orthorhombic yttrium(III) telluride (Y₂Te₃) (space group Fddd); r2SCAN+rVV10; compression modulus 35 GPa
LiTi3Te6 (space group P-31m); LDA; compression modulus 37 GPa
Zn2SnSiP4 (space group I-4); r²SCAN; compression modulus 82 GPa
orthorhombic Sr₂Si₅N₈ (space group Pmn2₁); r²SCAN; compression modulus 169 GPa
monoclinic lanthanum magnesium titanate (La₂MgTiO₆) (space group P2₁/c); r2SCAN+U; compression modulus 158 GPa
rhombohedral CaCrF₆ (space group R-3); r2SCAN+U; compression modulus 12 GPa
BaHg2Tl2 (space group P42/mnm); r2SCAN+rVV10; compression modulus 38 GPa
Ta2Se3 (space group P21/m); r2SCAN+rVV10; compression modulus 86 GPa
hexagonal CaGaGe (space group P6₃/mmc); r²SCAN; compression modulus 55 GPa
rock salt lead polonide; r²SCAN; compression modulus 39 GPa
wolframite-type zinc tungstate; r2SCAN+rVV10; compression modulus 169 GPa; vs lab value: bulk modulus = 145 GPa (wolframite)
orthorhombic Y₃SbTe₂ (space group Immm); r2SCAN+rVV10; compression modulus 66 GPa
marcasite-type copper diselenide; r²SCAN; compression modulus 73 GPa
tetragonal Nb₃Te₂ (space group I4/mmm); r2SCAN+D4; compression modulus 59 GPa
cubic HfNi₁₂Zn₃ (space group Im-3m); PBEsol; compression modulus 200 GPa
hexagonal ZIS (space group P-3m1); r2SCAN+rVV10; compression modulus 39 GPa